Computed values

Compound; Symmetry; Functional; Result
RbNaSe; F-43m, #216; GW (G₀W₀@LDA); calculated minimum direct band gap 3.181 eV
Sb4O4SeTe; C2/m, #12; DFT-PBE; volume per atom 18.8 Å³/atom